Computed values

Formula  Space group  System  Functional  Median mean free path of heat carriers [nm]  Median phonon group velocity (heat-carrying modes) [km/s]  Median lifetime of the phonons responsible for heat conduction [ps]
Ca₂LiN₃Si  P2₁/c, monoclinic  calculated at 600 K  r2SCAN meta-GGA  10  3.7  2.5
In₄Se₈Sn  R3m, rhombohedral  calculated at 300 K  r2SCAN+rVV10  60  2.0  26